Simulation summary

| Compound | Symmetry | Case | Theory | Remark | Result |
|---|---|---|---|---|---|
| pair of neutral H and Ni atoms in vacuum | - | lowest state found, V(r)/(Z_1Z_2e²/4πε_0r) | scalar-relativistic r²SCAN | not checked against measurements | screening function at an interatomic distance of 0.25 Å 0.246; screening function at an interatomic distance of 0.3 Å 0.190; screening function at an interatomic distance of 0.35 Å 0.147; screening function at an interatomic distance of 0.4 Å 0.115; screening function at an interatomic distance of 0.45 Å 0.0899; screening function at an interatomic distance of 0.5 Å 0.0711 |
| wurtzite GaN | P63mc | Ir on Ga's site, net spin 0 μB at charge +2 and 1 μB at charge +1 | DD-r²SCAN | from an extrapolated curve; such barriers missed their lab check, and real ones can be far lower | height of the crossing point above the initial-state minimum in the configuration coordinate diagram, electron capture at q = +2 0.93 eV |
| e + Mo(CO)(NH₃) → CO + Mo(NH₃)+ + 2e (dissociative ionization, gas phase) | - | - | ωB97M-V//ωB97X-D3(BJ) | not checked against measurements | minimum energy thermochemically required for the reaction at 0 K 6.45 eV |
| reaction Ni(iPr-dad)2(g) + 3 Al(N(CH3)2)3(g) → NiAl3(s) + 3 HN(CH3)2(g) + 6 CH3CCH(g) + 10 HCN(g) + 31/2 H2(g) | - | iPr-dad: 1,4-diisopropyl-1,4-diazabutadiene | r²SCAN+rVV10//rev-vdW-DF2 | this method missed its lab check, putting depositions too far uphill | electronic contribution to the reaction energy 37.38 eV; reaction free energy ΔG(T = 200 °C, pi = 1 bar for each gas) 11.05 eV; reaction free energy ΔG(T = 300 °C, pi = 1 bar for each gas) 6.53 eV; reaction free energy ΔG(T = 400 °C, pi = 1 bar for each gas) 1.99 eV |
| formation of SiHCl* and H* from adsorbed SiH₂Cl on (010)-oriented ScSi with Sc/Si surface termination (Miller indices for c < a < b) | - | - | r²SCAN+rVV10//rev-vdW-DF2 | not checked against measurements | reaction energy for separately adsorbed reactants and products 0.06 eV |
| amorphous InGaZnO₄ surface at a coverage of 6.9 OH per nm² | - | F atom (bonded to C; one of 2 alike) of intact adsorbed CF2, coverage = 0.86/nm2 | r²SCAN+rVV10 | one small patch, and a learned potential made the glass; the surface is metastable, as it has a lower form; a bond of the surface opens | d(F–C) 1.38 angstrom; perpendicular height above the outermost heavy atom of the adsorbate-free substrate 1.3 angstrom |
| CH₂CNHCH₂(ads) → CH₂CNHCH(ads) + H(ads) on the Ru(0001) surface | - | - | harmonic transition-state theory on rev-vdW-DF2 | this method missed its lab check on barriers | base-10 logarithm of the forward reaction rate constant in s⁻¹ at 200 °C 9.4; base-10 logarithm of the forward reaction rate constant in s⁻¹ at 300 °C 10.1; base-10 logarithm of the forward reaction rate constant in s⁻¹ at 400 °C 10.6; lg(k_rev/s⁻¹) at 300 °C, site-normalised, unit coverages 7.8 |
| isolated slab with 8 metal-atom layers built from bulk ferroelectric Pca21 HfO₂ in the (101) orientation | - | c is the polar axis, 1 O per 36 Å² exchanged for Cl on each surface (2 Cl per O), faces assigned from the as-cleaved polarization | PBEsol on r²SCAN+rVV10 geometries | not checked against measurements; the film left that phase as it relaxed, and what it became depends on the search | slab excess energy over the bulk crystal and isolated HCl and H₂O at 0 K, divided by the combined area of both faces 0.615 J/m2; energy measured from bulk monoclinic (P21/c) and reservoirs of free HCl and H₂O at 0 K 234.7 meV per cation; energy of the exchange reaction between the bare film and HCl, evolving H₂O, per O replaced by 2 Cl (negative if exothermic) -3.077 eV; vacuum level of the positively polarized surface relative to the negatively polarized surface -0.01 eV |
| clean Cu(111) surface | - | reaction [C2H5O]* + Ru(EtCp)2 → EtCp* + [C2H5O]Ru(EtCp) (Ru(EtCp)2 = bis(ethylcyclopentadienyl)ruthenium) at a full inhibitor layer of ethanol (bound by EtOH → C2H5O* + ½ H2; 4.7 per nm²), supercell area of 1.48 nm² | r²SCAN+rVV10 | not checked against measurements | E(separated products) − E(separated reactants) 2.24 eV |
| quartz (SiO₂) | P3₂21, no. 154 | B_Si-As_Si, charge +1, spin 1/2, about C1 symmetry, nucleus: O with 2 Si at 1.61 to 1.63 Å, 4.72 Å from the atom with the most spin | DFT-HSE06 | HSE06, which gave the structure, may spread the hole too far | ¹⁷O principal hyperfine coupling constant (smallest in magnitude) -3.12 MHz; intermediate-magnitude principal value of the ¹⁷O hyperfine tensor -3.33 MHz; ¹⁷O principal hyperfine coupling constant (largest in magnitude) -8.89 MHz; A_iso^core(¹⁷O) 1.38 MHz |
| vapor-phase oxidative addition (OA) step CuCl + HI → CuHClI | - | - | ωB97M-V//ωB97X-D3(BJ) | - | Eckart tunneling correction factor at 100 °C for the highest transition state on the triplet path 1.3; Eckart tunneling correction factor at 200 °C for the highest transition state on the triplet path 1.2; Eckart tunneling correction factor at 300 °C for the highest transition state on the triplet path 1.1; Eckart tunneling correction factor at 400 °C for the highest transition state on the triplet path 1.1 |
| 2H-MoS₂ | P6₃/mmc, no. 194 | point defect Y_Mo | r²SCAN+rVV10 with HSE06 band edges | less sure for a partly filled d or f shell; the carriers may be the host's own; this method missed its lab check | (−/0) level relative to the valence band maximum 0.17 eV; (−/0) level's depth below the conduction band minimum 1.31 eV; (2−/−) level relative to the valence band maximum 0.92 eV; (2−/−) level's depth below the conduction band minimum 0.55 eV |